N on O's site near the interface of amorphous SiO2 on amorphous InGaZnO4 (model 2), 1.5 Å into the amorphous InGaZnO4 from interface 1 | DFT-HSE06 (remark: one site in one model; the glass itself may hold the carrier; the defect moves or rebonds away from this site; an unsure charge correction; this method missed its lab check) | defect level (+4/+1) above E<sub>V</sub> of a-InGaZnO<sub>4</sub>: 1.90 eV | defect level (+4/0) above E<sub>V</sub> of a-InGaZnO<sub>4</sub>: 1.94 eV
(111)-oriented CaF<sub>2</sub> surface, ligand transfer F* + SiCl4 → Cl* + SiFCl3, which hands Cl to a top Ca atom (originally bonded to 7 F), periodic surface cell, 1.52 nm² in area | RPBE//r2SCAN+rVV10 (remark: r2SCAN+rVV10 missed its lab check on barriers) | ΔE‡ relative to the initial state: 0.83 eV | backward barrier from the adsorbed product state: 1.27 eV
α-quartz SiO2 [P3221], C on O's site next to interstitial Cu, net spin 0 μB at charge +3 and 1 μB at charge +2, in a metastable form at charge +2 | DFT-HSE06 (remark: the same atoms are lower as another defect; the pair isn't bound at some charges; an unsure charge correction) | charge-state transition level (2+/3+) referenced to the VBM: 1.30 eV | charge-state transition level (2+/3+) under the CBM: 6.52 eV
Ga at the coincidence interface of Cu(111) with Ta-terminated WC-type TaN(0001), substituting for Cu 1.1 Å from the interface plane, one solute atom per 0.66 nm², matched at 4:3 surface cells, rotated by 30°, TaN strained by -0.6% and -0.6% | DFT-r2SCAN (remark: not checked against measurements; an idealized interface, with no sites tried inside the TaN) | segregation energy ΔE<sub>seg</sub> from a bulk Cu substitutional site (negative if bound): -0.24 eV
α-germanium, substitutional tellurium impurity, neutral charge state | DFT-r2SCAN | Te-Ge bond length (4 nearest Ge atoms): 2.73 angstrom
α-gallium(III) nitride, aluminum-vacancy pair (Al<sub>Ga</sub>–V<sub>Ga</sub>), total magnetic moment 3 μB for q = 0 and 2 μB for q = -1 | HISS (remark: the spin is unsure; this method missed its lab check) | charge-state transition level (-/0) referenced to the VBM: 1.82 eV | charge-state transition level (-/0) under the CBM: 2.23 eV
α-aluminum oxide, germanium-hafnium pair (Ge<sub>Al</sub>–Hf<sub>Al</sub>), charge -1, spin 1/2, about C3 symmetry, nucleus: O with 4 Al at 1.81 to 2.02 Å, 4.2 Å from the atom with the most spin, mean of 3 alike | DD-PBE0 on HSE06 geometries (remark: the sign means little, as η is near 1) | e²qQ/h for ¹⁷O: 2.17 MHz
bare monoclinic HfO2(001), N atom (in C4H13N2Si; bonded to 2 C and Si) of reacted SiH(NMe2)3 (split into C4H13N2Si (on Hf and O) and C2H6N (on Hf)), coverage 0.95 per nm² | PBEsol ΔSCF on r2SCAN+rVV10 geometries (remark: its lab check passed, but had no case like this; the surface is metastable, as it has a lower form; other products may be lower) | E<sub>B</sub>(N 1s) (adsorbate-free surface E<sub>vac</sub> = 0, calibrated to one experimental line): 404.20 eV
boron nitride, B knock-on, hexagonal BN structure, bonded to 3 N, 192-atom cell at 0 K, at r2SCAN+rVV10's lattice, kicked about 3° off [10-10], 59° from pointing at a bonded neighbour, on a line that passes 0.1 Å from the N atom 2.9 Å ahead, one trajectory after a recoil of 67.5 eV | PBEsol on r2SCAN geometries (remark: not checked against measurements) | maximum potential energy along the trajectory relative to the perfect crystal: 45.65 eV
w-aluminum nitride, zinc-hydrogen pair (Zn<sub>Al</sub>–H<sub>i</sub>), total magnetic moment 1 μB for q = -1 and 0 μB for q = -2 | HISS + one-dimensional multiphonon theory with HSE06 coupling (remark: one charge is never the lowest (negative U); the pair isn't bound at some charges; such values missed their lab check badly, and real capture can be far faster) | σ<sub>n</sub> (direct multiphonon, 300 K, q = -1): 8.5e-20 cm²
gaseous GaMe(OEt), name: ethoxo(methyl)gallium | binary-encounter-Bethe (BEB) theory on G0W0 levels//ωB97X-D3(BJ) (remark: not checked against measurements) | electron energy E<sub>max</sub> at peak ionization cross section: 76 eV
2-atom titanium cluster on the (111) surface of rhodium, lowest-energy geometry found, no chemical reaction with the support | DFT-PBEsol (remark: the same calculation in r2SCAN+rVV10 missed its lab check; rests on an intact structure that is metastable against reacting with the surface) | E<sub>b</sub> = [n E<sub>adatom</sub>/slab − E<sub>cluster</sub>/slab − (n − 1) E<sub>slab</sub>]/n: -0.15 eV | binding energy of one atom to the rest of the adsorbed cluster, relative to an isolated adatom (positive if bound): -0.30 eV | energy per atom relative to the bulk metal: -1.12 eV | E<sub>b</sub> = (E<sub>slab</sub> + n E<sub>atom</sub> − E<sub>cluster</sub>/slab)/n: 6.94 eV
hexagonal La2O3 [P-3m1], F on O's site next to Si on La's site, charge +2, at a 6-fold site of O, Cs symmetry, local vibrational mode: the 3rd highest of 4, mostly of atoms other than the defect's Si and F | DFT-r2SCAN | mode kinetic energy fraction on O at 1.68 Å from the defect's Si: 0.44 | fraction of the mode's kinetic energy on an O atom 1.65 Å from the defect's Si (largest fraction among 3 such atoms): 0.17 | fraction of the mode's kinetic energy on an O atom 1.65 Å from the defect's Si (2nd largest fraction among 3 such atoms): 0.17 | mode kinetic energy fraction on O at 1.65 Å from the defect Si atom (3rd highest value among 3 such neighbors): 0.17 | fractional contribution of the defect's silicon atom to the kinetic energy of the mode: 0.04
reaction H2* → 2 H* on Si-terminated IrSi(011) (axes b < a < c) precovered with 8.9 Cl per nm², slab area 1.57 × 10⁻¹⁴ cm² per cell | rev-vdW-DF2 (remark: this method missed its lab check on clean surfaces' barriers; it binds differently on the clean surface; the clean surface's value is doubtful) | TS energy shift, covered minus clean surface, gas-referenced: -0.42 eV
a Ge dangling bond (backed by three Ge) near the interface of GeO2 on Ge(111), 0.9 Å into the Ge from interface 2, total charge 0, reaction: Ge• + H2 → Ge-H + H | DFT-HSE06 (remark: one path at one site in one model; not checked against measurements) | ΔE(∞), reactants and products each at infinite separation: 1.44 eV
the reaction HCN* → CN* + H* on Al/Ru-terminated RuAl(110) | rev-vdW-DF2 (remark: this method missed its lab check) | forward barrier E<sub>a</sub>,fwd, referenced to the adsorbed reactant: 0.99 eV | E<sub>TS</sub> − E(gas-phase reactant): -1.30 eV
amorphous oxide of Ga and Zn in the atomic ratio 5:1, Ga atom (with a share of the trapped electrons; neighbours O at 1.88, 1.95 and 1.97 Å; nearest metal Ga at 2.41 Å; 2.88 Å from the defect) at interstitial H (charge -1; as a hydroxyl; nearest metals Ga at 2.5 Å, Zn at 2.5 Å, Ga at 2.6 Å, Ga at 2.7 Å and Ga at 2.9 Å) | LAK ΔSCF on r2SCAN geometries (remark: not checked against measurements; a learned potential made the glass; metals trap two of the electrons; without the cell's charged background, about 0.2 eV higher per unit of positive charge) | gallium 2p core-level binding energy minus its mean value in the film without defects: -0.44 eV
aqueous [Ga(C2H8N2)3]³⁺, octahedral, singlet, ligand bound by 6 amine N; ligand, in any protonation state: ethylenediamine | ωB97M-V/SMD//B3LYP-D4 with no outer waters | HOMO energy level (E<sub>HOMO</sub>): -10.837 eV | LUMO energy (may be a diffuse state): 0.535 eV | solvation free energy (continuum model): -1667.5 kJ mol⁻¹ | dipole moment μ about the centre of mass: 0.04 D
(100)-oriented Si<sub>0.5</sub>Ge<sub>0.5</sub> with a 2×1 surface whose dimer atoms each carry one F, etch step (*Ge)(*Si)GeF2 + H(g) → (*Si)GeHF2 + *Ge• (H• breaking the Ge-Ge back bond; once the site has reacted with 1 F2), at a site with one Ge that starts bonded to F at 1.72, F at 1.78, Si at 2.40 and Ge at 2.43 Å, whose 2.43 Å bond breaks, 1.22 nm² cell | HSE06-D3(BJ)//r2SCAN+rVV10 (remark: its k-points omit Γ, so the gap may be too wide; one random arrangement of the alloy) | calculated HOMO–LUMO gap of the thin slab before the step, including surface states: 1.91 eV | E<sub>HOMO</sub> (slab, before reaction, vs. vacuum): -7.39 eV | pre-reaction lowest unoccupied energy level of the slab with respect to vacuum: -5.48 eV | calculated thin-slab band gap including surface states with the products adsorbed: 0.94 eV
perovskite BaZrO<sub>3</sub> with 1 Al_Zr and 1 Ta_Zr substitutions in 8 formula units, most stable configuration found, fully relaxed, P4/m symmetry, pseudocubic a ≤ b ≤ c | DFT (LDA) (remark: the same calculation in PBEsol on the r2SCAN+rVV10 structure missed its lab check; its symmetry isn't settled) | clamped-ion permittivity ε<sub>∞</sub>,a: 4.92 | ε<sub>∞</sub> along b: 4.92 | high-frequency relative permittivity parallel to the c axis: 4.93
amorphous oxide of In and Ga in the atomic ratio 2:1, O atom (bonded to 3 In and 1 Ga; 3.29 Å from the defect) at an O vacancy (charge +2; the missing O was bonded to 3 In and 1 Ga; nearest metals In at 2.4 Å, Ga at 2.5 Å, In at 2.5 Å, In at 2.6 Å and Ga at 3.3 Å) | HSE06 on r2SCAN geometries (remark: such values missed their lab check; a learned potential made the glass; includes a lasting rearrangement of the glass) | ¹⁷O quadrupolar coupling constant C_Q: 3.66 MHz
elementary step SiCl<sub>4</sub>* → SiCl<sub>3</sub>* + Cl* on CoSi<sub>2</sub>(111) (Si termination) with 1,4-diisopropyl-1,4-diazabutadiene pre-adsorbed at 0.7 per nm², 1.49 nm² cell, iPr-dad: 1,4-diisopropyl-1,4-diazabutadiene | rev-vdW-DF2 | Si–Cl distance in the transition state, breaking bond: 2.20 angstrom | magnitude of the TS imaginary frequency with the slab atoms held fixed: 69 1/cm | net Bader charge on the adsorbate in the activated complex: -0.56 e | ZPE correction to E<sub>a</sub>,fwd: -0.04 eV
gaseous MnCp(CO)(SMe2), name: carbonyl(cyclopentadienyl)(dimethyl sulfide)manganese | binary-encounter-Bethe (BEB) theory on Hartree-Fock orbitals with an ωB97M-V threshold (remark: not checked against measurements) | total electron-impact ionization cross section at the peak: 25.2 Å² | electron energy E<sub>max</sub> at peak ionization cross section: 80 eV
amorphous InGaZnO<sub>4</sub> quenched at 3 K/ps, In atom (bonded to 5 O; 2.62 Å from the defect) (the higher in coupling of 2 such) at interstitial H (charge +1; as a hydroxyl; nearest metals In at 2.6 Å, In at 2.6 Å, In at 2.6 Å, Zn at 2.7 Å and Zn at 3.0 Å) | HSE06 on r2SCAN geometries (remark: such values missed their lab check, which had only other elements; a learned potential made the glass) | ¹¹⁵In NQCC (C_Q): -222 MHz